Computed values

Within rev-vdW-DF2, a neutral Y vacancy (V_Y) in hexagonal YAuSi [P6₃/mmc, No. 194] (24-atom cell) is found to have an electronic DOS in a window of about ±0.4 eV centered on the Fermi energy of 0.518 states/eV per atom.
Within r2SCAN+SOC, triclinic Zr₂Sc₁₆As₆P₉S₃ [P1, No. 1] (far pair) is found to have an electronic DOS in a window of about ±0.4 eV centered on the Fermi energy of 0.266 states/eV per atom.
Within HSE12, a Pd substitutional on Mo (Pd_Mo) in α-MoB₂ (6.25% Pd) is found to have an electronic DOS in a window of about ±0.4 eV centered on the Fermi energy of 0.308 states/eV per atom.
CuMnFe4O8 [F-43m] was studied in r2SCAN+rVV10, where its electronic DOS in a window of about ±0.4 eV centered on the Fermi energy equals 0.450 states/eV per atom, its degree of spin polarisation around EF equals 62.34 % and its largest single-site spin moment (m_max) equals 4.059 μ_B.